First-principles data

wurtzite-derived Zn2SbN3 (Cmc21), (100) surface | r2SCAN | surface energy 1.21 J/m2
Pd₂Li₃ (I4/mmm) | r2SCAN+D4 | net magnetic moment 0.00 μB/atom
Co₄GeB (Pnma), NSP calculation | r2SCAN | volume 9.9 Å³/atom
CsSb₄O₆Cl (P6/mmm) | r2SCAN | density 4.41 g/cm³ | energy above competing phases 53 meV/atom | cohesive energy 3.90 eV/atom